Crystal, System, Method, Remark, "Ea,app (from the gas-phase reactant) [eV]"
HCOOH(ads) → HCOO(ads) + H(ads) on Ru(0001) at a C2H5 precoverage of 4.9 nm⁻², surface cell area 1.02 nm², r2SCAN+rVV10//rev-vdW-DF2, the same calculation in rev-vdW-DF2 missed its lab check on clean surfaces' barriers; the layer has a lower arrangement that the search missed; the search may have missed a lower arrangement of the layer; any barrier to entering the layer is left out, -0.63
Si2H6* dissociation to 2 SiH3* on Mo(110) pre-covered with 8.9 Cl atoms/nm², surface cell area 1.12 nm², optB88-vdW//rev-vdW-DF2, "the same calculation in rev-vdW-DF2 missed its lab check on clean surfaces' barriers; the layer rearranges into a higher form than its reference, and a lower one may exist; any barrier to entering the layer is left out; only an estimate, as no saddle converged", 1.28
reaction Rh(EtCp)(cod)* → Rh(EtCp)* + cod* on Rh(111) precovered with 5.7 NH per nm², "1.57 nm² cell, cod: 1,5-cyclooctadiene", RPBE//rev-vdW-DF2, "the barrier may be too high, as the path starts above the reactants' lowest state; DFT didn't follow the whole path", 3.60